First-principles data

Hf4 Nb1 Se6 Ta1 Te6 (P1, triclinic) was studied in rVV10, where its formation energy from the elements equals -0.82 eV atom⁻¹.
A neutral Mg-on-Sn antisite (site 3 of 4) in a sheet of MgSn4ZnO6 (36-atom cell) was studied in HSE, where its geometric thickness (center to center of the outermost atoms) equals 2.570 angstrom, its mean radial displacement of the defect's first coordination shell (positive outward) equals 0.118 angstrom and its maximum host-atom displacement equals 0.200 angstrom.
Ni substituting for Rh (next to 4 Mg, 6 Rh and 4 Ti) in MgTi2Rh3 (P4/mmm) (1 in 12) was studied in HISS, where its average DOS within approximately ±0.4 eV of the Fermi level equals 0.414 states/eV per atom.
The (11-20) face of Na1 Rh1 Se2 (R-3m, rhombohedral) (9.4 Å film) was studied in DFT-LDA, where its electron work function equals 4.54 eV.
The (11-20) face of Be2 Hf1 (P6/mmm, hexagonal) (7.5 Å film) was studied in DFT-LDA, where its average DOS within approximately ±0.2 eV of the Fermi level equals 1.016 states/eV per atom.
The (110) face of Mg4 Ni1 Sc5 (P4/mmm, tetragonal) (9.0 Å film) was studied in GGA-PBEsol, where its surface energy equals 1.17 J/m².
Within GGA-PBEsol, Al3 Ni2 Ta1 (P4/mmm, tetragonal) is found to have an atomic volume of 13.2 Å^3/atom.
C5 Nb2 Ta2 (Cm, monoclinic) was studied in GGA-PBEsol, where its formation energy from the elements equals -0.11 eV atom⁻¹.
Within PET-OMAD-S (machine-learned potential), the (001) surface of LaPtGe2 (Cmcm) (6.6 Å film) is found to have a surface energy of 0.94 J/m².
Al3 Ba1 Pt2 Sr1 (Cm, monoclinic) was studied in GGA-PBEsol, where its formation energy from the elements equals -0.77 eV atom⁻¹.
A neutral Li interstitial in K4CdCl6 (R-3c) (44-atom cell) was studied in r²SCAN, where its maximum host-atom displacement equals 0.756 angstrom.
A (100) surface slab of N2 Sr1 Ti1 (about 10 Å thick, with Hf for the outermost Ti) was studied in HSE, where its E_vac − E_CBM equals 1.29 eV.
Within HSE, Ge3 Pt6 Si1 (Amm2, orthorhombic) (remark: doubtful: it includes the strain energy of another functional's geometry) is found to have a formation energy from the elements of -0.62 eV atom⁻¹.
A (100) surface slab of Hf2 In5 (about 10 Å thick, with Mg for the outermost In) was studied in HSE, where its electron work function equals 3.62 eV.
A neutral Fe interstitial in marcasite FeS2 (24-atom cell, Fe-rich) was studied in r²SCAN, where its defect formation enthalpy ΔH_f equals 3.01 eV.
The (010) face of As1 Bi3 S3 (P2_1/m, monoclinic) (8.2 Å film) was studied in PET-MAD-S 1.6 (machine-learned potential), where its surface energy equals 0.28 J/m².
Within PET-MAD-S 1.6 (machine-learned potential), S2 Sc6 Se1 (C2/m, monoclinic) is found to have an atomic volume of 19.7 Å^3/atom.
1T-VSe2 (P-3m1, trigonal) was studied in rev-vdW-DF2, where its average DOS within approximately ±0.4 eV of the Fermi level equals 0.652 states/eV per atom, its spin polarization around the Fermi energy equals 6.50 % and its max. atomic spin moment m_s equals 0.571 μ_B.
The (11-20) face of Cd1 Se3 Te1 Zn3 (P3m1, trigonal) (4.1 Å film) was studied in HISS, where its VBM depth below vacuum equals 6.79 eV.
A Zn atom occupying a Cd lattice site in Ag1 Cd1 Cs1 Te2 (I-4m2, tetragonal) (1 in 5) was studied in AM05, where its calculated largest spacing between adjacent energy levels near the Fermi level equals 0.908 eV and its calculated ε(lowest unoccupied) − ε(highest occupied) equals 0.908 eV.
Within GGA-PBEsol, the (101) face of Bi1 N2 U2 (I4/mmm, tetragonal) (11.0 Å film) is found to have a magnetic moment per atom of 0.63 μ_B/atom.
Within r²SCAN, a F atom occupying a N lattice site in La1 N1 Rh2 Si2 (I4/mmm, tetragonal) (1 in 5) is found to have an energy of substitution of -1.00 eV.
Within DFT-LDA, neutral Ti on the Ag site in Ag2 Ti3 (I4/mmm, tetragonal) (25-atom cell) is found to have an average DOS within approximately ±0.4 eV of the Fermi level of 1.210 states/eV per atom.
The (11-20) surface of CuIrS2 (R-3m) (14.3 Å film) was studied in optB86b-vdW, where its VBM depth below vacuum equals 5.35 eV.
Within MACE-MPA-0 (machine-learned potential), Ac4O4Br3Cl (I4mm) is found to have a formation energy from the elements of -3.21 eV atom⁻¹.
Al8 As8 Ga1 In1 Sb2 (Pm, monoclinic) was studied in DFT-LDA (remark: doubtful: it includes the strain energy of another functional's geometry), where its E_mix (ref. InAl4As4Sb and GaAl4As4Sb, both R3m) equals -1.092 meV/atom.
Within GGA-PBEsol, a Br atom occupying an O lattice site in O4 V1 Y1 (I4_1/amd, tetragonal) (1 in 24) is found to have a calculated largest spacing between adjacent energy levels near the Fermi level of 2.543 eV and a calculated ε(lowest unoccupied) − ε(highest occupied) of 0.112 eV. Measurements on undoped O4 V1 Y1 (I41/amd) find an optical gap of 4.0 eV (absorption edge, approximate).
Neutral Ag on the In site in Ag1 Ga2 In1 (P4/mmm, tetragonal) (32-atom cell, from the pure elements) was studied in vdW-DF3-opt1 (remark: doubtful: it includes the strain energy of another functional's geometry), where its defect formation enthalpy ΔH_f equals 0.15 eV.
A Rh atom occupying a Pd lattice site in delafossite PdCoO2 (25% Rh) was studied in r²SCAN, where its average DOS within approximately ±0.4 eV of the Fermi level equals 0.324 states/eV per atom.
A neutral Se vacancy in Fe1 K1 S1 Se1 (P2, monoclinic) (32-atom cell) was studied in r²SCAN, where its net magnetic moment of the simulation cell (spin only) equals 0.000 μ_B and its max. atomic spin moment m_s equals 3.385 μ_B.
Bi1 O7 Sb1 Te2 (C2, monoclinic) was studied in DD-r²SCANH, where its calculated E_g equals 4.37 eV.
A Ga atom occupying an Al lattice site in Al3 Cu3 Ni2 (P-62m, hexagonal) (1 in 9) was studied in GGA-PBEsol, where its energy of substitution equals 0.36 eV.